First-principles data

(2×2) phase of fcc-site O on Ir(111) at 1/4 ML coverage, Ga atom (bonded to 3 Cl, and to O of the surface) of intact adsorbed GaCl3, coverage 0.98 per nm²
functional: PBEsol ΔSCF on r2SCAN+rVV10 geometries
remark: its lab check passed, but had no case like this; its calibration, in a metal, may not carry over; at best metastable, as a reacted form is lower
Ga 2p3/2 core-level binding energy relative to EF (calibrated against one experimental peak): 1117.45 eV

amorphous HfO2 with 6.7 OH per nm², Zr atom (in Cl3Zr; bonded to 3 Cl, and to 2 O of the surface) of the adsorbed product of the step O-H* + ZrCl4 → O-ZrCl3* + HCl, coverage 0.84 per nm²
functional: r2SCAN ΔSCF on r2SCAN+rVV10 geometries
remark: its lab check passed, but had no case like this; one small patch, and a learned potential made the glass; its calibration, in a metal, may not carry over; the product may have lower forms; less sure for a transition metal in a compound
Zr 3d5/2 binding energy (referenced to the vacuum level of the adsorbate-free surface, calibrated to one measured line): 186.43 eV